Simulation summary

r2SCAN, from the optical spectrum run on Pt3Sc2Si2 (Pbam), wavelength: 633, thickness: 10 finished: free-carrier plasma frequency ωp = 1.92 eV